Calculated properties

Formula & Symmetry & System & Functional & Remark & Result \\
\hline
Cu4SnP10 & R3m & (10-17) surface & r2SCAN meta-GGA & perhaps lowered by a distortion & surface energy 0.85 J/m² \\
Rh₂As & Fm-3m & (331)-oriented surface & r2SCAN meta-GGA & - & surface energy 1.70 J/m² \\
paraelectric LiNbO₃ & - & - & r2SCAN meta-GGA & - & net magnetic moment 0.00 μB per atom \\
Rb₂CaF₄ & I4/mmm & - & r2SCAN+rVV10 & - & net magnetic moment 0.00 μB per atom \\
Mg2TeSe & R3m & - & r2SCAN+rVV10 & - & bulk modulus 43 GPa \\
SrAuIn₃ & I4mm & - & r2SCAN meta-GGA & - & shear modulus 21 GPa; Young's modulus 57 GPa \\
Ruddlesden–Popper Sr3V2O7 & I4/mmm & - & HSE06 hybrid DFT & - & formation energy -2.90 eV per atom \\
MgAl2GeN4 & Pmn21 & - & HSE06 hybrid DFT & - & theoretical band gap 4.85 eV \\
KBi₂CuS₄ & Cmc2₁ & - & r2SCAN meta-GGA & - & shear modulus 20 GPa; Young's modulus 49 GPa \\
Mn2CoB2 & P4/mbm & (301) surface & r2SCAN meta-GGA & - & work function 4.68 eV \\
Ba₃Al₂O₅F₂ & I4/mmm & - & AFQMC on cohesion (against r2SCAN) & - & correction by AFQMC to the cohesive energy -0.07 eV per atom \\
BaMg₂S₃ & Cmcm & - & HSE06 hybrid DFT & - & theoretical least direct gap 3.86 eV \\